DFT results

At the ωB97M-V/SMD//B3LYP-D4 level, the third intermediate in the aqueous cleavage of the Si-H bond of SiH(NH2)2-H (a cluster model of hydrogen-rich nitride or polysilazane) by F⁻ (3 further explicit waters, etchant at 1 mol/L, associative path; at this point: with the bond broken and a new group on the center) shows an IAO charge on the central Si atom of 1.61 e and an IAO-derived partial atomic charge on the H being displaced of -0.64 e. According to ωB97M-V/SMD//B3LYP-D4, the third transition state in the aqueous cleavage of the Si-Si bond of SiH2F-SiH3 (a cluster model of silicon) by water (helped by H3PO4) (3 further explicit waters, etchant at 1 mol/L, associative path; at this point: 2 H transfers) has an IAO charge on the central Si atom of 1.43 e and an IAO-derived partial atomic charge on the Si being displaced of -0.08 e.